Calculated properties

* trigonal V2O [P-3m1]: HISS volume 10.1 Å^3/atom
* NbNi5 [F-43m], at 4 GPa: hybrid DFT (HSE06) volume 11.3 Å^3/atom
* ScLi2Sb [P4/mmm]: DFT (PBEsol) volume 19.5 Å^3/atom
* MgCoO2 [P4/mmm]: MACE-MPA-0 (machine-learned potential) (remark: not the ground state) volume 10.0 Å^3/atom
* tetragonal CsF2 [I4/mmm]: MS1 volume 22.7 Å^3/atom
* tetragonal ZnAu2Y3 [P4/mmm]: DFT (PBEsol) volume 22.2 Å^3/atom
* Ba2CuAg [R3m]: DFT (PBEsol) volume 36.5 Å^3/atom
* SnS2 [R-3m], -1.6% biaxial strain in the (0001) plane: rVV10 volume 23.2 Å^3/atom